Simulation summary

At the PBEsol level, HfFe4Zr (space group F-43m) (-1% uniaxial strain along [001]) shows a crystal density of 10.03 g/cm³, a nearest-neighbor distance averaged over all atoms of 2.562 Å, a d$_{min}$(Hf–first shell) of 2.835 Å, a distance from Hf to its farthest first-shell neighbor of 2.982 Å and an average lateral strain of 0.357 %.